According to r2SCAN meta-GGA, Y2Au4Ga5 (Fmmm) has an Im ε_inter at ħω = 3 eV of 13 and an Im ε_inter at ħω = 5 eV of 5.8. At the r2SCAN meta-GGA level, Sc2AlGe2 (Immm) shows an Im ε_inter at ħω = 3 eV of 15 and an Im ε_inter at ħω = 5 eV of 9.7. According to r2SCAN meta-GGA, Rb2NaCdF6 (Fm-3m) has an Im ε_inter at ħω = 0.5 eV of 0.80, an Im ε_inter at ħω = 0.75 eV of 0.00, an Im ε_inter at ħω = 1 eV of 1.0, an Im ε_inter at ħω = 1.25 eV of 4.5, an Im ε_inter at ħω = 1.5 eV of 0.56 and an Im ε_inter at ħω = 2 eV of 0.32. According to r2SCAN meta-GGA, ZrRh2Cu (Fm-3m) has an Im ε_inter at ħω = 0.5 eV of 36, an Im ε_inter at ħω = 0.75 eV of 63, an Im ε_inter at ħω = 1 eV of 42, an Im ε_inter at ħω = 1.25 eV of 40, an Im ε_inter at ħω = 1.5 eV of 36 and an Im ε_inter at ħω = 2 eV of 17. At the r2SCAN meta-GGA level, CaYCo4Ge4 (P4/mmm) shows an Im ε_inter at ħω = 0.5 eV of 43, an Im ε_inter at ħω = 0.75 eV of 29, an Im ε_inter at ħω = 1 eV of 32, an Im ε_inter at ħω = 1.25 eV of 27, an Im ε_inter at ħω = 1.5 eV of 19 and an Im ε_inter at ħω = 2 eV of 12. At the r2SCAN meta-GGA level, HoCu2Si2 (I4/mmm) shows an Im ε_inter at ħω = 0.5 eV of 23, an Im ε_inter at ħω = 0.75 eV of 21, an Im ε_inter at ħω = 1 eV of 18, an Im ε_inter at ħω = 1.25 eV of 16, an Im ε_inter at ħω = 1.5 eV of 20 and an Im ε_inter at ħω = 2 eV of 19. At the r2SCAN+rVV10 level, Y2Ti2O5Te2 (I4/mmm) shows an Im ε_inter at ħω = 3 eV of 4.9 and an Im ε_inter at ħω = 5 eV of 7.9. At the r2SCAN meta-GGA level, LaNiIrGa2 (P4/nmm) shows an Im ε_inter at ħω = 0.5 eV of 66, an Im ε_inter at ħω = 0.75 eV of 47, an Im ε_inter at ħω = 1 eV of 33, an Im ε_inter at ħω = 1.25 eV of 23, an Im ε_inter at ħω = 1.5 eV of 23 and an Im ε_inter at ħω = 2 eV of 24. According to r2SCAN meta-GGA, SrPt2Ge2 (P4/nmm) has an Im ε_inter at ħω = 0.5 eV of 42, an Im ε_inter at ħω = 0.75 eV of 46, an Im ε_inter at ħω = 1 eV of 46, an Im ε_inter at ħω = 1.25 eV of 24, an Im ε_inter at ħω = 1.5 eV of 24 and an Im ε_inter at ħω = 2 eV of 12. At the r2SCAN meta-GGA level, AgMg3S4 (Pm-3m) shows an Im ε_inter at ħω = 3 eV of 0.32 and an Im ε_inter at ħω = 5 eV of 2.3. At the r2SCAN meta-GGA level, Er (P63/mmc) shows an Im ε_inter at ħω = 0.5 eV of 25, an Im ε_inter at ħω = 0.75 eV of 23, an Im ε_inter at ħω = 1 eV of 23, an Im ε_inter at ħω = 1.25 eV of 23, an Im ε_inter at ħω = 1.5 eV of 21 and an Im ε_inter at ħω = 2 eV of 18. According to r2SCAN meta-GGA, CaSc2Pd9 (P4/mmm) has an Im ε_inter at ħω = 0.5 eV of 32, an Im ε_inter at ħω = 0.75 eV of 14, an Im ε_inter at ħω = 1 eV of 17, an Im ε_inter at ħω = 1.25 eV of 12, an Im ε_inter at ħω = 1.5 eV of 12 and an Im ε_inter at ħω = 2 eV of 19.